Within PBEsol, the (11-20) Al2Hf4CN surface in P-3m1 (6.4 Å thick film) is found to have a ⟨d_NN⟩ of 2.269 Å, a film thickness t from the outermost nuclear positions of 4.774 Å and a closest atom–atom distance of 2.064 Å.
the (11-20) AuPtBa2As2 surface in P-6m2 (8.8 Å thick film) was studied in PBEsol, where its ⟨d_NN⟩ equals 2.718 Å, its film thickness t from the outermost nuclear positions equals 6.995 Å and its closest atom–atom distance equals 2.411 Å.
Within PBE, the (010) surface of TiTaGe2 in Amm2 (6.1 Å film) is found to have a ⟨d_NN⟩ of 2.627 Å, a film thickness t from the outermost nuclear positions of 4.402 Å and a closest atom–atom distance of 2.602 Å.
Within PBE+D3(BJ), a free-standing 2D crystal of Ga2Te2ClI in P2/m (1 ML) is found to have a ⟨d_NN⟩ of 2.477 Å, a thickness between the outermost atoms of 5.695 Å, a lattice parameter a of 4.144 Å and a lattice parameter b of 5.840 Å.
the (110) Al4Co3Ru surface in P4/mmm (8.1 Å thick film) was studied in PBEsol, where its ⟨d_NN⟩ equals 2.437 Å, its film thickness t from the outermost nuclear positions equals 6.267 Å and its closest atom–atom distance equals 2.381 Å.
Within PBE+D3(BJ), a free-standing 2D crystal of plumbous oxide in Pmn21 (2 monolayers) is found to have a ⟨d_NN⟩ of 2.245 Å, a thickness between the outermost atoms of 8.766 Å and a mean interlayer distance of 5.999 Å.
Within rev-vdW-DF2, a free-standing 2D crystal of 2H-tungsten(IV) telluride (4 monolayers) is found to have a ⟨d_NN⟩ of 2.736 Å, a thickness between the outermost atoms of 24.78 Å and a mean interlayer distance of 7.046 Å.
Within PBE, a (0001)-oriented surface of quartz (silicon(IV) oxide) in P3221 (11.0 Å thick film) is found to have a ⟨d_NN⟩ of 1.603 Å, a film thickness t from the outermost nuclear positions of 10.27 Å and a closest atom–atom distance of 1.527 Å.
Within PBEsol, the (010) PdTiSi2 surface in P21/m (3.5 Å thick film) is found to have a ⟨d_NN⟩ of 2.452 Å, a film thickness t from the outermost nuclear positions of 2.174 Å and a closest atom–atom distance of 2.314 Å.
The (0001) surface of beta-Sn3N4 in P63/m (8.7 Å film) was studied in PBE, where its ⟨d_NN⟩ equals 2.031 Å, its film thickness t from the outermost nuclear positions equals 7.704 Å and its closest atom–atom distance equals 1.973 Å.
A sheet of TaWSe4 in C2/m (3 layers) was studied in PBE+D3(BJ), where its ⟨d_NN⟩ equals 2.553 Å, its thickness between the outermost atoms equals 16.10 Å and its mean interlayer distance equals 6.330 Å.
A free-standing 2D crystal of Ge2SbAlSe5 in P3m1 (1 ML) was studied in rev-vdW-DF2, where its ⟨d_NN⟩ equals 2.727 Å, its thickness between the outermost atoms equals 13.06 Å and its lattice parameter a equals 3.905 Å.
the (11-20) HgZnSTe surface in P3m1 (6.5 Å thick film) was studied in r2SCAN, where its ⟨d_NN⟩ equals 2.407 Å, its film thickness t from the outermost nuclear positions equals 4.672 Å and its closest atom–atom distance equals 2.241 Å.
Within PBEsol, the (001) surface of clinopyroxene MgGeO3 in C2/c (10.2 Å film) is found to have a ⟨d_NN⟩ of 1.794 Å, a film thickness t from the outermost nuclear positions of 9.027 Å and a closest atom–atom distance of 1.699 Å.
The (11-20) surface of hcp Ag in P63/mmc (7.3 Å film) was studied in PBE, where its ⟨d_NN⟩ equals 2.836 Å, its film thickness t from the outermost nuclear positions equals 5.648 Å and its closest atom–atom distance equals 2.824 Å.
The (11-20) surface of w-BN in P63mc (7.7 Å film) was studied in LDA, where its ⟨d_NN⟩ equals 1.486 Å, its film thickness t from the outermost nuclear positions equals 6.222 Å and its closest atom–atom distance equals 1.404 Å.
the (110) c-boron monoarsenide surface (21.9 Å thick film) was studied in PBEsol, where its ⟨d_NN⟩ equals 2.053 Å, its film thickness t from the outermost nuclear positions equals 20.61 Å and its closest atom–atom distance equals 1.999 Å.
Within PBEsol, the (110) Al2CoRu surface in Fm-3m (6.2 Å thick film) is found to have a ⟨d_NN⟩ of 2.486 Å, a film thickness t from the outermost nuclear positions of 4.165 Å and a closest atom–atom distance of 2.447 Å.
the (010) NbTaP4 surface in Cm (8.1 Å thick film) was studied in PBEsol, where its ⟨d_NN⟩ equals 2.395 Å, its film thickness t from the outermost nuclear positions equals 6.559 Å and its closest atom–atom distance equals 2.166 Å.
Within PBEsol, the (100) scandium orthotantalate surface in Cmmm (13.3 Å thick film) is found to have a ⟨d_NN⟩ of 1.916 Å, a film thickness t from the outermost nuclear positions of 13.04 Å and a closest atom–atom distance of 1.801 Å.
Within r2SCAN+D3(BJ), a free-standing 2D crystal of W2SSe3 in Pmn21 (2 monolayers) is found to have a ⟨d_NN⟩ of 2.468 Å, a thickness between the outermost atoms of 9.879 Å and a mean interlayer distance of 6.496 Å.
Within PBE, a film with its surfaces parallel to the (100) planes of PdPt (t_film ≈ 9 Å, surface ∥ parent {111}_cubic, outermost Pd → Au) is found to have a ⟨d_NN⟩ of 2.772 Å, a thickness between the outermost atoms of 7.270 Å and a nearest-neighbour separation between a substitutional atom and the host film of 2.800 Å.
Within PBEsol, the (001) surface of MnP-type IrSi in Pnma (6.3 Å film) is found to have a ⟨d_NN⟩ of 2.376 Å, a film thickness t from the outermost nuclear positions of 5.210 Å and a closest atom–atom distance of 2.365 Å.
The (110) surface of MnFeCo2 in P4mm (5.1 Å film) was studied in PBEsol, where its ⟨d_NN⟩ equals 2.402 Å, its film thickness t from the outermost nuclear positions equals 4.022 Å and its closest atom–atom distance equals 2.364 Å.